{"compound": "two-atom system of uncharged F and Ar in free space", "system": "lowest electronic state found, positive if the Ar end is positive", "method": "scalar-relativistic r2SCAN", "dipole moment (0.1 Å apart) [D]": 3.11, "dipole moment (0.125 Å apart) [D]": 2.45, "dipole moment (0.15 Å apart) [D]": 2.01, "dipole moment (0.2 Å apart) [D]": 1.46, "dipole moment (0.25 Å apart) [D]": 1.18, "dipole moment (0.3 Å apart) [D]": 0.93}